First-principles data

compound & symmetry & system & theory & A_iso(¹³C) [MHz] & axial component b of the carbon-13 hyperfine tensor (A∥ = a + 2b) [MHz] & N↑ − N↓ in the atom's Voronoi cell [electrons] \\
\hline
C & Fd-3m & point defect Ag_C, charge -1, spin 1, about C3v symmetry, nucleus: C with 4 C at 1.47 to 1.56 Å, 2.64 Å from the atom with the most spin, mean of 3 alike & DD-PBE0 on HSE06 geometries & -7.98 & 0.41 & -0.005 \\
3C-SiC & F-43m & Ag on Si's site, 3C polytype, charge 0, spin 3/2, about Td symmetry, nucleus: C with 4 Si at 1.88 to 1.89 Å, 4.78 Å from the atom with the most spin, mean of 12 alike & DD-PBE0 on HSE06 geometries & 4.74 & 1.44 & 0.038 \\